First-principles data

- monoclinic Cu1 Ga1 Hg2 S1 Te3 (Cm), biaxially strained by +3.6% in the (001) plane, cell otherwise fixed: r²SCAN lowest optical phonon frequency at Γ (imaginary shown as negative) 26.75 1/cm
- CaCdSi (P63/mmc): r²SCAN calculated energy band gap 0.00 eV